First-principles data

At the DD-PBE0 on HSE06 geometries level, S_Si-Pt_Si in diamond cubic Si (space group No. 227) (charge +1, spin 1/2, about C1 symmetry, nucleus: Pt with 3 Si at 2.33 to 2.35 Å and 1 S at 2.45 Å, part of the defect and with the most spin) (remark: transition-metal guests' couplings missed their lab check; much of the isotropic part may be the PAW potential's error; the orbital term is left out, and may be large) shows an isotropic ¹⁹⁵Pt hyperfine coupling constant A_iso of -206 MHz.